HNEt2 adsorbed on bare Ru(0001), coverage 0.99 × 10¹⁴ cm⁻², molecular state | vdW-DF2 | shortest bond from adsorbate N to surface Ru 2.39 Å
α-cristobalite SiO2(101) surface with 4.9 single silanol groups per nm², band of the Hf-Cl stretch of Cl bonded to Hf (one mode per cell) at the reacting site after the step Hf-O-H* + HfCl4 → Hf-O-HfCl3* + HCl (earlier: HfCl4 binds at O-H and loses Cl as HCl, then H2O replaces the grafted group's Cl with OH, releasing HCl (three times)), in-plane cell area of 1.6 nm² | rev-vdW-DF2 (remark: such values missed their lab check in r2SCAN+rVV10; the product may have lower forms; less sure, as it couples to atoms that were held) | harmonic wavenumber 321 cm-1
gaseous TaF5(PH3), name: pentafluoro(phosphine)tantalum | binary-encounter-Bethe (BEB) theory on Hartree-Fock orbitals with an ωB97M-V threshold (remark: not checked against measurements; Hartree-Fock's electronic state may differ from DFT's) | peak total electron-impact ionization cross section 11.5 Å² | electron energy at the peak of the ionization cross section 106 eV
a-In–Ga–Zn–O with cation ratio In:Ga:Zn = 1:3:6, Ga atom (neighbours O at 1.78, 1.78 and 1.86 Å; nearest metal Zn at 3.03 Å; 1.82 Å from the defect) with the most spin in its sphere at an O vacancy (charge +1; the missing O was bonded to 1 Ga and 3 Zn; nearest metals Ga at 1.8 Å, Zn at 1.9 Å, Zn at 2.1 Å, Zn at 2.6 Å and Zn at 3.3 Å) | r2SCAN (remark: not checked against measurements; a learned potential made the glass; this method's Ga and In couplings were 30 to 70% too small in two measured radicals; the isotropic part lacks core polarization; this form is never the stable one in HSE06) | isotropic ⁶⁹Ga hyperfine coupling 578 MHz | principal ⁶⁹Ga hyperfine value (smallest in size) 536 MHz | principal ⁶⁹Ga hyperfine value (middle in size) 541 MHz | principal ⁶⁹Ga hyperfine value (largest in size) 659 MHz
gas-phase negative ion formation via e⁻ + C2HF5 → CF3CHF + F⁻, parent molecule: pentafluoroethane | B2GP-PLYP-D3(BJ)//ωB97X-D3(BJ) (remark: not checked against measurements) | thermochemical threshold energy at 0 K 1.58 eV
HCl-adsorbed a-Al2O3 (5.4 HCl/nm², initially bare surface), removal of one surface atom as H2O(g), surface area of 1.11 nm² per cell | rev-vdW-DF2//r2SCAN+rVV10 (remark: not checked against measurements; a rebuilt layer, which a real surface needn't reach; an upper bound; one patch of a glass that a learned potential made) | removal energy (at the easiest site found, with any ligands taken from the surface) 1.20 eV
S adatom defect on a suspended 1T-SnS2 monolayer | r2SCAN+rVV10 (remark: not checked against measurements) | binding energy of the free neutral atom to the sheet (positive if bound) 2.12 eV
the gas-phase dissociative ionization e⁻ + WCl5 → WCl4⁺ + Cl + 2 e⁻ | B2GP-PLYP-D3(BJ)//ωB97X-D3(BJ) (remark: not checked against measurements) | thermochemical threshold energy at 0 K 10.85 eV